Computed values

HSE06 predicts that an N vacancy near the interface of SiO2 on Si3N4 (3.1 Å into the amorphous Si3N4 from interface 1, at a site bonded to 3 Si) (remark: one site in one model; this method missed its lab check) has a Franck–Condon (vertical) transition level from charge 0 to -1, above Ev of a-Si3N4 of 3.78 eV, an E_relax after vertical transition (0 → -1) of 1.15 eV, a Franck–Condon (vertical) transition level from charge -1 to 0, above Ev of a-Si3N4 of 1.48 eV, an E_relax after vertical transition (-1 → 0) of 1.15 eV and a mass-weighted atomic displacement on charge capture or emission, ΔQ (0/-1) of 3.7 amu^½ Å.